| compound | space group | system | theory | calculated Eg [eV] |
|---|---|---|---|---|
| B3As2Sb | I-4m2 | -1% biaxial strain in the (001) plane | DD-RSH-CAM | 1.3 |
| NiSbSe | Pmn21 | - | PBEsol+DMFT | 0.0 |